## Y3CoAl3Sn2 [P-62m]
r2SCAN+rVV10 results
E_f: -0.68 eV/atom